LDA gives Co₄NiCu (space group P6̄) an electronic density of states near the Fermi level (within about 0.2 eV) of 0.987 states/eV per atom, a spin polarisation near the Fermi level of -67.75 %, a G_Hill of 106.3 GPa, a Young's modulus (Voigt–Reuss–Hill average) of 279.7 GPa, a C11 of 409.9 GPa and a C12 of 203.8 GPa.